Mo3MnCo2B4 (Pmm2) | r2SCAN | volume 9.9 Å³/atom
TiZnY2O6 (No. 11) | r2SCAN+U | volume 12.8 Å³/atom